DFT results

We ran vdW-DF-C09 on tetragonal cesium sodium mercury telluride (CsNaHgTe₂) (space group I4̄m2) and found that its conduction-band effective mass is 0.10 m0.